DFT results

Task: estimate the r2SCAN+rVV10 result for the reaction Si-H + HBr → Si-Br + H2 of one molecule with one Si-H bond in hydrogenated amorphous silicon carbonitride (SiCN:H) with 21% H (modelled as Si46N32C26H28) (mean over 3 typical bonds) (remark: barely checked against measurements; the glass is a bond-switching model; this glass's gap and easiest reactions may be those of defects; probably about 0.2 eV too low, to judge by coupled cluster on molecules; many such bonds gave no path).
Answer: transition-state energy (relative to the free gas and the empty glass) 1.27 eV and activation barrier (from the molecule's lowest state beside the bond) 0.65 eV